PBEsol predicts that TiNiAg (I4mm) (remark: without LO-TO splitting) has a highest optical phonon frequency at Γ of 267 cm⁻¹.
PBEsol gives MgAg2GeSe4 (I-4) (remark: without LO-TO splitting) a highest optical phonon frequency at Γ of 274 cm⁻¹.
MACE-MPA-0 (machine-learned potential) predicts that Mg2GeSi2O8 (C2/m) (remark: without LO-TO splitting) has a highest optical phonon frequency at Γ of 998 cm⁻¹.
PBEsol predicts that K2NaNbO4 (I-4) (remark: without LO-TO splitting) has a highest optical phonon frequency at Γ of 804 cm⁻¹.
PBEsol predicts that Y2BiSbO8 (Cmmm) (remark: without LO-TO splitting) has a highest optical phonon frequency at Γ of 702 cm⁻¹.
PET-OMat-S+D3(BJ) (machine-learned potential) predicts that In3GaSe3S (Pmc21) (remark: without LO-TO splitting) has a highest optical phonon frequency at Γ of 284 cm⁻¹.
SevenNet-0 (machine-learned potential) predicts that Ti2NbGe2 (P4/mbm) (remark: without LO-TO splitting) has a highest optical phonon frequency at Γ of 250 cm⁻¹.
PBEsol gives SrNiSi2 (R3m) (remark: without LO-TO splitting) a highest optical phonon frequency at Γ of 357 cm⁻¹.